Computed values

Calculations on Zn on Sn's site next to interstitial H in rutile SnO2 [P42/mnm] (in its lowest form at each charge) with HSEsol (remark: not checked against measurements) yield a relaxation volume in charge state 0 of 3.2 Å3.

Calculations on N on O's site next to Sn on In's site in bixbyite In2O3 [Ia-3] (in its lowest form at each charge) with HSE06 (remark: not checked against measurements) yield a relaxation volume of the defect with charge +1, electron chemical potential at the VBM of 0.3 Å3 and a defect relaxation volume in charge state +1 at E<sub>F</sub> = E<sub>CBM</sub> of 6.3 Å3.

With HSE06, we obtain for Al on Si's site next to F on O's site in HfSiO4 [I41/amd] (in its lowest form at each charge) (remark: not checked against measurements) a relaxation volume in charge state 0 of 4.3 Å3, a slope of the defect formation energy versus biaxial strain in the (001) plane (tensile positive) for charge state 0 of -31 meV/%, a strain derivative of the defect formation energy for uniaxial stress along [100] (tensile strain positive), charge state 0, minimum over defect orientations of -43 meV/% and a strain sensitivity of the defect formation energy under [100] uniaxial tensile stress, signed maximum over orientations (q = 0) of 14 meV/%.

With r²SCAN, we obtain for the H–Zn complex (H<sub>i</sub>–Zn<sub>Ga</sub>) in monoclinic gallium oxide (ground-state configuration in each charge state) (remark: not checked against measurements) a relaxation volume of the defect with charge +1, electron chemical potential at the VBM of 5.6 Å3 and a defect relaxation volume in charge state +1 at E<sub>F</sub> = E<sub>CBM</sub> of 12.8 Å3.

With HSEsol, we obtain for the Si–Mg complex (Si<sub>Al</sub>–Mg<sub>Al</sub>) in alpha-alumina [R-3c] (ground-state configuration in each charge state) (remark: not checked against measurements) a relaxation volume in charge state 0 of 0.8 Å3, a slope of the defect formation energy versus biaxial strain in the (001) plane (tensile positive) for charge state 0 of -20 meV/% and a strain derivative of the defect formation energy under uniaxial tension along [100], charge state 0 of -7 meV/%.

Calculations on Ga on Si's site next to Sn on Si's site in α-quartz SiO2 [P3221] (in its lowest form at each charge) with r²SCAN (remark: not checked against measurements) yield a relaxation volume in charge state 0 of 17.2 Å3.

Calculations on the Ti–Sr complex (Ti<sub>Zr</sub>–Sr<sub>Zr</sub>) in monoclinic zirconia (ground-state configuration in each charge state) with r²SCAN (remark: the pair may not be bound; not checked against measurements) yield a relaxation volume of the defect with charge -3, electron chemical potential at the VBM of 15.5 Å3 and a defect relaxation volume in charge state -3 at E<sub>F</sub> = E<sub>CBM</sub> of 15.1 Å3.

Calculations on a He interstitial (He<sub>i</sub>) in cobalt monosilicide (CoSi) [P2<sub>1</sub>3] (a further low-energy site, He surrounded by 1 Co and 3 Si, offset 1.51 Å from the closest undisplaced Co position) with r²SCAN (remark: rough, from a coarse k-mesh) yield a relaxation volume of 8.7 Å3.

With HSE06, we obtain for a Pd interstitial (Pd<sub>i</sub>) in zinc-blende indium phosphide [F-43m] (minimum-energy geometry along the jump path) (remark: the same calculation in r2SCAN missed its lab check) a relaxation volume in charge state 0 of 8.9 Å3.

Calculations on S on N's site next to a vacancy of N in wurtzite AlN [P63mc] (in its lowest form at each charge) with HSE06 (remark: not checked against measurements) yield a relaxation volume of the defect with charge +1, electron chemical potential at the VBM of 11.9 Å3, a defect relaxation volume in charge state +1 at E<sub>F</sub> = E<sub>CBM</sub> of 18.9 Å3, a dE_f/dε_∥ ((001) biaxial strain, tension positive, charge state +1, E<sub>F</sub> = E<sub>VBM</sub>) of -117 meV/%, a strain sensitivity of the defect formation energy under [100] uniaxial tensile stress, signed minimum over orientations (q = +1, Fermi level at VBM) of -80 meV/% and a maximum strain derivative of the defect formation energy over orientations, uniaxial tension along [100], charge state +1, Fermi level at the VBM of -4 meV/%.

With PBEsol, we obtain for a Zn interstitial (Zn<sub>i</sub>) in cubic aluminum arsenide (minimum-energy geometry along the jump path) (remark: a rival form or path lies close; not checked against measurements) a relaxation volume in charge state 0 of 11.4 Å3.

Calculations on interstitial Cl in Si2N2O [Cmc21] (in the lowest form on its migration path) with PBEsol (remark: not checked against measurements) yield a relaxation volume of the defect with charge +1, electron chemical potential at the VBM of 5.2 Å3 and a defect relaxation volume in charge state +1 at E<sub>F</sub> = E<sub>CBM</sub> of 15.6 Å3.

With DD-r2SCAN, we obtain for the vacancy–Al complex (V<sub>O</sub>–Al<sub>Si</sub>) in zirconium silicate (ZrSiO<sub>4</sub>) [I4<sub>1</sub>/amd] (ground-state configuration in each charge state) (remark: not checked against measurements) a relaxation volume of the defect with charge +2, electron chemical potential at the VBM of 5.5 Å3 and a defect relaxation volume in charge state +2 at E<sub>F</sub> = E<sub>CBM</sub> of 14.1 Å3.

Calculations on a Cl interstitial (Cl<sub>i</sub>) in niobium carbide (NbC) [Fm-3m] (competing low-energy geometry, Cl_C plus the kicked-out C in an off-lattice position, Cl coordination: 6 Nb + 7 C, d(Cl–nearest ideal C site) = 0.12 Å) with r²SCAN (remark: rough, from a coarse k-mesh) yield a relaxation volume of 23.5 Å3.

With HSE06, we obtain for the Sn–Mg complex (Sn<sub>C</sub>–Mg<sub>C</sub>) in carbon (C) [Fd-3m] (ground-state configuration in each charge state) a relaxation volume of the defect with charge -1, electron chemical potential at the VBM of 23.8 Å3, a defect relaxation volume in charge state -1 at E<sub>F</sub> = E<sub>CBM</sub> of 23.0 Å3, a lowest (most negative or least positive) strain derivative of the formation energy among defect orientations, (001) biaxial tension, charge state -1, Fermi level at the valence band maximum of -1308 meV/%, an upper bound over defect orientations of the formation energy change per unit tensile biaxial strain in the (001) plane, charge -1, Fermi level at VBM of -1185 meV/%, a strain sensitivity of the defect formation energy under [110] uniaxial tensile stress, signed minimum over orientations (q = -1, Fermi level at VBM) of -952 meV/% and a maximum strain derivative of the defect formation energy over orientations, uniaxial tension along [110], charge state -1, Fermi level at the VBM of -343 meV/%.

With r²SCAN, we obtain for interstitial S (S<sub>i</sub>) diffusion in platinum (Pt) [Fm-3m] (highest saddle point along the three-dimensional migration path, S with 5 Pt in its first coordination shell) (remark: run without spin, though r2SCAN would give the crystal moments; rough, from a coarse k-mesh) a relaxation volume of 23.3 Å3.